At the r2SCAN (CP2K, on a learned potential's structure, mesh ang: 28, transmission mesh ang: 130) level, the second configuration of the Cu Σ5(310) GB with interstitial O at site 3 shows an area-specific resistance (ASR) of 0.784 fΩ m².